isolated Mn adatom on Pt(111) under 1.5% biaxial compressive strain; r²SCAN+rVV10; distance to the closest Pt atom at the transition state for the easiest surface hop 2.44 Å; Δz from the clean surface's topmost atom, at the saddle point of the hop with the lowest activation energy 1.95 Å; q_Bader at the saddle point of the easiest hop 0.94 e; size of the adatom's Hirshfeld spin moment at the activated state of the easiest hop 4.63 Bohr magnetons